Calculated properties

reaction Ni(EtCp)* → Ni(cyclo[C(CHCH3)CHCHCHCH])* + H* on Al-terminated Ni2Al3(10-11) by harmonic transition-state theory on RPBE//rev-vdW-DF2 => log10 of the forward rate constant in s⁻¹ (200 °C) 2.7, log10 of the forward rate constant in s⁻¹ (300 °C) 4.5, log10 of the forward rate constant in s⁻¹ (400 °C) 5.8, log10 of the backward rate constant in s⁻¹ (300 °C, per site at unit coverages) 3.7
dissociation step *Ir(CH2CHCH2)(CO) → *Ir(CO) + *CH2CHCH2 on the (100) facet of Ir by rev-vdW-DF2 (remark: this method puts whole depositions too far uphill) => reaction energy (each species adsorbed separately) -0.03 eV
In-Ga-Zn oxide (amorphous, 2:1:3 metal atomic ratio), In atom (neighbours O at 2.02, 2.03, 2.18, 2.22 and 2.28 Å; nearest metal In at 3.23 Å; 2.66 Å from the defect) at interstitial H (charge +1; as a hydroxyl; nearest metals Zn at 2.4 Å, In at 2.7 Å, In at 2.7 Å, Zn at 2.9 Å and Zn at 3.0 Å) by LAK ΔSCF on r2SCAN geometries (remark: not checked against measurements; a learned potential made the glass; without the cell's charged background, about 0.2 eV higher per unit of positive charge) => core-level In 3d binding-energy shift (relative to its element's mean in the defect-free film) 0.06 eV
gaseous Fe(acac)2, name: bis(acetylacetonato)iron by G0W0@ωB97X-D3(BJ)//ωB97X-D3(BJ) (remark: not checked against measurements) => binding energy of occupied level 19 (counted from the highest, with levels of like energy grouped) 13.7 eV, binding energy of occupied level 20 (counted from the highest, with levels of like energy grouped) 13.9 eV, binding energy of occupied level 21 (counted from the highest, with levels of like energy grouped) 14.1 eV, binding energy of occupied level 22 (counted from the highest, with levels of like energy grouped) 14.1 eV, binding energy of occupied level 23 (counted from the highest, with levels of like energy grouped) 14.2 eV, binding energy of occupied level 24 (counted from the highest, with levels of like energy grouped) 14.3 eV
In-Ga-Zn oxide (amorphous, 1:1:2 metal atomic ratio), O atom (bonded to 2 In and 2 Zn; 3.11 Å from the defect) at an O vacancy holding one H (charge -1; as H on metal; the missing O was bonded to 2 In and 2 Zn; nearest metals Zn at 1.9 Å, In at 2.1 Å, Zn at 2.7 Å, In at 3.0 Å and Ga at 3.2 Å) by LAK on r2SCAN geometries (remark: such values missed their lab check; a learned potential made the glass; metals trap two of the electrons, and in HSE06 such forms are almost never as stable as charge +1) => quadrupole coupling C_Q of ¹⁷O 1.49 MHz
alpha-aluminium oxide, Ge on the Al site adjacent to Ge on the Al site (Ge_Al–Ge_Al), charge +1, spin 1/2, about C3 symmetry, nucleus: Al with 6 O at 1.83 to 2.00 Å, 3.4 Å from the atom with the most spin, mean of 3 alike by PBEsol on HSE06 geometries (remark: this charge is never the stable one) => net spin on the atom (in its Voronoi cell) 0.003 electrons
monocation [Sn(C2H8N2)(OH)]⁺ in water solution, distorted trigonal pyramidal, singlet, ligand bound by 2 amine N; ligand, in any protonation state: ethylenediamine by B3LYP-D4/C-PCM with no outer waters => highest harmonic wavenumber 3794 cm-1
the aqueous cleavage of the In-As bond of In(OH)2(H2O)-AsH2 (a cluster model of InAs) by HF, no further explicit waters, etchant at 1 mol/L, a path on which the metal first binds the new group by DLPNO-CCSD(T)/CBS//B3LYP-D4 plus ωB97M-V/SMD solvation (remark: this method missed its lab check; in ωB97M-V/SMD it lies below a neighboring minimum, so is no barrier from that side; includes the metal's uptake of water; the metal may hold too few waters) => Gibbs energy of the third transition state relative to the separated reactants (In-As breaks, 25 °C) 26.7 kJ/mol
tetragonal perovskite barium titanium oxide, Gd on the Ti site (Gd_Ti) by r2SCAN with HSE06 band edges (remark: the perfect host is probably unstable at 0 K; this method missed its lab check) => lowest stable charge -1 e
non-crystalline In-Ga oxide of metal composition In:Ga = 3:1, In atom (bonded to 5 O; 3.41 Å from the defect) at interstitial H (charge -1; as H on metal; nearest metals In at 1.8 Å, In at 1.9 Å, Ga at 2.8 Å, In at 3.1 Å and In at 3.4 Å) by HSE06 on r2SCAN geometries (remark: such values missed their lab check, which had only other elements; a learned potential made the glass; usually not the lowest form at this charge; the sign means little, as η is near 1) => quadrupole coupling C_Q of ¹¹⁵In -250 MHz
Zn at the Σ3(110) twist GB in bcc Mo, substitutional at Mo site, 2.37 solute atoms/nm² by DFT (r2SCAN) => shortest Zn-Mo distance 2.69 Å, Bader charge of the Zn solute -0.23 e, expansion normal to the boundary, relative to the clean one -0.03 Å
monoclinic ZrO2 (space group P21/c), Cl on O's site next to Ga on Zr's site, in its lowest form at each charge by hybrid DFT (HSE06) (remark: not checked against measurements) => relaxation volume (charge -2, Fermi level at the valence band top) 7.4 Å³, relaxation volume (charge -2, Fermi level at the conduction band bottom) 8.6 Å³, slope of the formation energy with tensile biaxial strain in the (001) plane (charge -2, Fermi level at the valence band top) -201 meV/%, slope of the formation energy with tensile strain under uniaxial stress along [100] (charge -2, Fermi level at the valence band top) -54 meV/%
MgO(100) after 2.8 per nm² O-to-2 Cl replacements on the bare surface, recoil ejection of Mg from the surface, Mg launched straight out along the surface normal, E_recoil = 11.14 eV, 1×Mg-O + 3×Mg-Cl bonds, 0.40 Å under the highest atom, A = 1.41 nm², T = 0 K, one run by r2SCAN molecular dynamics => magnetic moment within the Mg's atomic spheres (at 50.97 fs) 0.21 μB, magnetic moment within the Mg's atomic spheres (at 64.21 fs) 0.21 μB, magnetic moment within the Mg's atomic spheres (at 77.35 fs) 0.13 μB, magnetic moment within the Mg's atomic spheres (at 95.06 fs) 0.08 μB
surface obtained by adding 22.4 O atoms per nm² to the bare (100) face of TiN, recoil ejection of Ti from the surface, titanium at a depth of 2.15 Å from the slab's highest atom, attached through 5 Ti–O bonds, recoiling perpendicularly outward, 0 K, 0.71 nm² cell by DFT (r2SCAN) => mean length of its Ti-O bonds to the surface (before the kick) 1.93 Å, Bader charge of the kicked Ti (before the kick) 2.18 e, mean Bader charge of the O bonded to it (before the kick) -1.15 e
wurtzite AlN (space group P63mc), Y on Al's site next to a vacancy of Al, charge -1, spin 1, about Cs symmetry, nucleus: N with 2 Al at 1.78 to 1.79 Å and 1 Y at 2.10 Å, 3.16 Å from the atom with the most spin by hybrid DFT (HSE06) => principal ¹⁴N hyperfine value (smallest in size) 5.41 MHz, principal ¹⁴N hyperfine value (middle in size) 6.12 MHz, principal ¹⁴N hyperfine value (largest in size) 21.5 MHz, core-polarization part of the isotropic ¹⁴N hyperfine coupling -5.49 MHz
In-Ga-Zn oxide (amorphous, 2:1:2 metal atomic ratio), In atom (bonded to 4 O; 3.57 Å from the defect) at an O vacancy holding one H (charge +1; as H on metal; the missing O was bonded to 1 In, 1 Ga and 1 Zn; nearest metals Ga at 1.9 Å, Zn at 2.2 Å, Zn at 2.7 Å, In at 3.0 Å and Ga at 3.7 Å) by DFT (r2SCAN) (remark: such values missed their lab check, which had only other elements; a learned potential made the glass) => quadrupole coupling C_Q of ¹¹⁵In -201 MHz, field-gradient asymmetry η 0.89
gas-phase proton-transfer reaction Al(CH3)2Cl + PH3 → Al(CH3)(PH2)Cl + CH4 by PW6B95-D3(BJ)//ωB97X-D3(BJ) (remark: the same calculation in ωB97M-V missed its lab check on activation energies) => activation enthalpy at 298 K (from separated reactants, singlet path) 90.0 kJ/mol
reaction cyclo[CH(SiH)CHCHCHCH]* → cyclo[CH(Si)CHCHCHCH]* + H* on Si-terminated Mo5Si3(110) by rev-vdW-DF2 (remark: this method missed its lab check) => activation barrier from the adsorbed reactant 0.51 eV
AlSb:Si (F-43m, [Si] = 1.1×10²¹ cm⁻³, 6.25% of the Sb sublattice), without spin-orbit coupling, r2SCAN+rVV10 cell size and shape kept as before doping, periodically spaced neutral dopants by DFT (r2SCAN) (remark: the same calculation in HSE06 missed its lab check) => optical effective mass of the holes 0.446 m_e, unscreened plasma energy 1.82 eV
lone Ta adatom on 1.5% biaxially compressed Al(111) by DFT (PBEsol) (remark: not checked against measurements) => hopping diffusion barrier in the easiest direction 0.179 eV
protonolysis channel of the gas-phase In(CH3)3 + CH3CH(CH3)OH reaction leading to In(CH3CH(CH3)O)(CH3)2 + CH4 by r2SCAN-D4//ωB97X-D3(BJ) => reaction enthalpy at 298 K -80.4 kJ/mol
ordered Hf0.5Zr0.5O2 (space group Pc, monoclinic), Sc on the Hf site adjacent to N on the O site (Sc_Hf–N_O), ordered phase of the alloy, minimum-energy defect configuration at each q by DD-r2SCAN (remark: the supercell may bias an open shell's anisotropy; not checked against measurements) => slope of the formation energy with tensile biaxial strain in the (001) plane (charge +1, Fermi level at the valence band top) -30 meV/%, slope of the formation energy with tensile strain under uniaxial stress along [100] (charge +1, Fermi level at the valence band top) 26 meV/%
initially clean W(110) with 1.2 O atoms added per nm², recoil ejection of WO from the surface, outward normal recoil on the WO moiety as a whole, bridging ligands shared with neighbours included, surface coordination 10 W-W/2 O-W, W 1.16 Å down from the highest atom, 0.85 nm² surface cell, 0 K, 11.56 eV, one trajectory, ejecta defined as the kicked atoms with ligands still bound, less any that have separated by r2SCAN molecular dynamics => force pulling the departing fragment back (at 192.46 fs) 2.19 eV/Å, force pulling the departing fragment back (at 267.45 fs) 2.57 eV/Å, force pulling the departing fragment back (at 366.45 fs) 1.86 eV/Å
single oxygen vacancy flanked by 2 N that substitute for 2 O, near the interface of amorphous ZrO2 on amorphous Al2O3, 0.1 Å into the a-Al2O3 from interface 1 by DFT (r2SCAN) (remark: one site in one model; a metastable level in HSE06; involves a charge at which two N have bonded as N2 or its anion; a nearby site is lower; a lower state of another sort isn't counted; the defect moves or rebonds away from this site; includes a wider rearrangement of the stack; the same calculation in HSE06 missed its lab check) => transition level above valence band of amorphous ZrO2 (+2/+1) 2.89 eV
Sc- and Cl-doped o-Hf0.5Zr0.5O2 (Pca2₁), Sc on 6.25% of cation sites and Cl on 3.12% of anion sites, fully relaxed Hf15Zr15Sc2O62Cl2 supercell, one special quasi-random structure by hybrid DFT (HSE06) (remark: not checked against measurements) => lattice constant a 5.285 Å, lattice constant b 5.073 Å, lattice constant c 5.100 Å
solid CaF2 (space group Fm-3m), etch reaction CaF2(s) + H(Me2amd)(g) → CaF(Me2amd)(g) + HF(g) (Me2amd = N,N'-dimethylacetamidinate) by rev-vdW-DF2//r2SCAN+rVV10 (remark: only r2SCAN+rVV10 has a lab check's verdict) => overall reaction energy per atom removed 4.42 eV
overall reaction Ni(CH2CHCH2)2(g) + 12 H2O(g) → Ni(s) + 6 CO2(g) + 17 H2(g) by r2SCAN+rVV10//rev-vdW-DF2 (remark: this method missed its lab check, putting depositions too far uphill) => electronic reaction energy 5.88 eV, reaction free energy with each gas at 1 bar (200 °C) -1.98 eV, reaction free energy with each gas at 1 bar (300 °C) -3.00 eV, reaction free energy with each gas at 1 bar (400 °C) -4.08 eV
Si(100)-(2×1) surface with all dimers doubly occupied by F (one per dimer atom), one impact of a neutral 25 eV F atom, perpendicular incidence, target point 0.1 Å from the highest Si, line 0.59 Å from F lying 1.5 Å above the top and 0.10 Å from Si lying at the top, substrate at 0 K, snapshot at the projectile's force maximum by r2SCAN molecular dynamics (remark: one trajectory, not a mean) => force on the projectile 29.7 eV/Å, distance from the projectile to the nearest F atom 1.26 Å, depth of the projectile (below the host's highest atom, negative above it) -2.00 Å, kinetic energy of the projectile 9.65 eV
hexagonal gallium(III) nitride, In on the Ga site adjacent to Fe on the Ga site (In_Ga–Fe_Ga), μ_tot(q = 0) = 5 μB, μ_tot(q = -1) = 4 μB, q = -1 in a metastable atomic configuration by hybrid DFT (HSE06) (remark: such energies were too low in their lab check) => vertical photoionization energy (electron release from charge -1) 1.02 eV, vertical emission energy if radiative (hole capture at charge -1) 2.20 eV
RuO(chd) adsorbed on Ru(10-15) precovered with 11.8 O per nm², 1.35 nm² cell, chd: 1,3-cyclohexadiene by optB88-vdW//rev-vdW-DF2 (remark: the same calculation in rev-vdW-DF2 missed its lab check on clean surfaces; the layer rearranges into a higher form than its reference, and a lower one may exist; an adsorbed state may be short-lived; the search may have missed a lower arrangement of the layer; it binds differently on the clean surface) => change in adsorption energy from the clean surface (positive if weaker) 3.00 eV
transition state of the gas-phase ligand exchange Ti(CH3)2Cp2 + AlH3 → TiH(CH3)2Cp + AlH2Cp, singlet PES, step 2/2 by ωB97X-D3(BJ) => Ti-C distance (bond that the reaction breaks) 2.58 Å, Ti-C Mayer bond order (bond that the reaction breaks) 0.57, Al-H distance (bond that the reaction breaks) 1.63 Å, Al-H Mayer bond order (bond that the reaction breaks) 0.52, Ti-H distance (bond that the reaction forms) 1.85 Å, Ti-H Mayer bond order (bond that the reaction forms) 0.42
zinc-blende Si0.5Ge0.5, Mn on the Si site (Mn_Si), an ordered alloy, charge -1, spin 2, about Cs symmetry, nucleus: Mn with 4 Ge at 2.46 to 2.52 Å, part of the defect and with the most spin by DD-PBE0 on HSE06 geometries (remark: not checked against measurements; may be spin-contaminated) => quadrupole coupling eQVzz/h of ⁵⁵Mn 53.3 MHz